Computed values

compound, space group, method, remark, maximum zone-center phonon frequency (no LO-TO splitting) [1/cm]
Pb₃ZnS₂Se₂, "R3m, #160", PET-MAD-S 1.6 (machine-learned potential), without LO-TO splitting, 249